Q: What does r2SCAN+rVV10 with HSE06 band edges give for cubic AlAs(110) deposited on cubic SiGe(110)?
A: The valence band offset E_v(AlAs) − E_v(SiGe) is -0.975 eV and the conduction band offset E_c(AlAs) − E_c(SiGe) is -0.00297 eV.

Q: What does r2SCAN+rVV10 with HSE06 band edges give for HfO2(001) (Pbca) deposited on orthorhombic CsCuO(100)?
A: The valence band offset E_v(HfO2) − E_v(CsCuO) is -3.33 eV and the conduction band offset E_c(HfO2) − E_c(CsCuO) is 0.492 eV.